Computed values

* N atom occupying a grain-boundary interstice in hcp Ru, asymmetric 70° boundary, (10 -6 -4 1)/(8 -6 -2 -9), number 2 of 130 candidate sites, most stable first, ranked by a machine-learned force field, solute areal density 0.99 nm⁻²: PBEsol + Landauer transport (remark: the same calculation in r2SCAN missed its lab check on pure metals' clean boundaries) ΔRA relative to the clean boundary 0.007 fΩ m², areal resistance 0.770 fΩ m², mean electron reflectance with the (10 -6 -4 1) grain as the incident side 51.8 %, mean electron reflectance with the (8 -6 -2 -9) grain as the incident side 57.6 %, Landauer conductance divided by cross-sectional area 0.7111 ×10¹⁵ S/m²
* N at the Σ9 (221)[1-10] symmetric tilt grain boundary in fcc Ir, interstitial site, solute coverage 2.25 atoms/nm²: r2SCAN + Landauer transport (remark: this method missed its lab check on pure metals' clean boundaries; may not be converged) ΔRA relative to the clean boundary 0.050 fΩ m², areal resistance 0.684 fΩ m², mean probability of electron backscattering at the interface 57.3 %, Landauer conductance divided by cross-sectional area 0.8378 ×10¹⁵ S/m²
* Si substituting for Cu at the (211) twin boundary in θ-CuAl2, 1.36 solute atoms per nm²: r2SCAN + Landauer transport (remark: this method missed its lab check on pure metals' clean boundaries; may include another fault beside the boundary; may not be converged) ΔRA relative to the clean boundary 0.043 fΩ m², areal resistance 0.957 fΩ m², mean probability of electron backscattering at the interface 47.6 %, Landauer conductance divided by cross-sectional area 0.4981 ×10¹⁵ S/m²
* Ta at the Σ11 (113)[1-10] symmetric tilt grain boundary in fcc Rh, substitutional (Rh replaced), solute loading 8.35 atoms per nm²: LAK + Landauer transport (remark: the same calculation in r2SCAN missed its lab check on pure metals' clean boundaries; the solute hardly binds there; the solute's site lies off the boundary plane; may not be converged) ΔRA relative to the clean boundary 0.478 fΩ m², areal resistance 0.664 fΩ m², mean probability of electron backscattering at the interface 61.3 %, Landauer conductance divided by cross-sectional area 0.9230 ×10¹⁵ S/m²
* Ru solute at the Σ9 (221)[1-10] STGB in bcc Mo, substitutional (Mo replaced), solute loading 1.12 atoms per nm²: PBEsol + Landauer transport (remark: the same calculation in r2SCAN missed its lab check on pure metals' clean boundaries; may not be converged) ΔRA relative to the clean boundary -0.004 fΩ m², areal resistance 0.842 fΩ m², mean probability of electron backscattering at the interface 51.0 %, Landauer conductance divided by cross-sectional area 0.6062 ×10¹⁵ S/m²
* interstitially C-doped Σ5 (210)[001] symmetric tilt GB in CsCl-type NiAl, solute coverage 2.73 atoms/nm²: PBEsol + Landauer transport (remark: the same calculation in r2SCAN missed its lab check on pure metals' clean boundaries; may not be converged) ΔRA relative to the clean boundary -0.019 fΩ m², areal resistance 0.764 fΩ m², mean probability of electron backscattering at the interface 43.9 %, Landauer conductance divided by cross-sectional area 0.5742 ×10¹⁵ S/m²
* Ag at the Σ17 (410)[001] symmetric tilt grain boundary in fcc Cu, substitutional (Cu replaced), solute loading 1.26 atoms per nm²: PBEsol + Landauer transport (remark: the same calculation in r2SCAN missed its lab check on pure metals' clean boundaries; may not be converged) ΔRA relative to the clean boundary 0.009 fΩ m², areal resistance 0.137 fΩ m², mean probability of electron backscattering at the interface 13.5 %, Landauer conductance divided by cross-sectional area 0.9852 ×10¹⁵ S/m²
* C at an interstitial site of the asymmetric 104° (2 -3 5)/(-1 0 -1) grain boundary in NiSi with the MnP structure, number 104 of 147 candidate sites, most stable first, ranked by a machine-learned force field, solute areal density 0.79 nm⁻²: PBEsol + Landauer transport (remark: the same calculation in r2SCAN missed its lab check on pure metals' clean boundaries; may depend on the cell's size; may not be converged) ΔRA relative to the clean boundary 0.19 fΩ m², areal resistance 2.03 fΩ m², mean electron reflectance with the (2 -3 5) grain as the incident side 53.5 %, mean electron reflectance with the (-1 0 -1) grain as the incident side 57.0 %, Landauer conductance divided by cross-sectional area 0.2716 ×10¹⁵ S/m²
* interstitial C at the Σ3 (112)[1-10] symmetric tilt grain boundary in L12 Al3Sc, solute coverage 0.61 atoms/nm²: PBEsol + Landauer transport (remark: the same calculation in r2SCAN missed its lab check on pure metals' clean boundaries; may not be converged) ΔRA relative to the clean boundary 0.090 fΩ m², areal resistance 1.83 fΩ m², mean probability of electron backscattering at the interface 50.8 %, Landauer conductance divided by cross-sectional area 0.2779 ×10¹⁵ S/m²
* Si_Al defect at the Σ9 (221)[1-10] symmetric tilt GB in CsCl-type RuAl, solute coverage 3.75 atoms/nm²: PBEsol + Landauer transport (remark: the same calculation in r2SCAN missed its lab check on pure metals' clean boundaries; may not be converged) ΔRA relative to the clean boundary 0.012 fΩ m², areal resistance 0.831 fΩ m², mean probability of electron backscattering at the interface 53.4 %, Landauer conductance divided by cross-sectional area 0.6427 ×10¹⁵ S/m²
* Ti substituting for Si at the asymmetric 82° grain boundary (-1 3 -2)/(-1 0 1) in C54 TiSi2, lowest arrangement found, 2.48 antisite atoms per nm², with a the shortest axis and c the longest: LAK + Landauer transport (remark: the same calculation in r2SCAN missed its lab check on pure metals' clean boundaries; includes any change in the boundary's own structure) ΔRA relative to the clean boundary -0.071 fΩ m²